First-principles data

Compound; Case; Theory; Fraction of the mode's kinetic energy localized on the defect's N atom; Mode KE fraction on one Ti (1.89 Å from defect N); Angle between ⟨100⟩ and the displacement of the defect N atom [deg]
magnesium oxide (MgO); complex formed by nitrogen replacing oxygen and titanium replacing magnesium, charge 0, C4v symmetry, local vibrational mode: the only one, mainly a stretch of Ti-N; r2SCAN; 0.73; 0.09; 0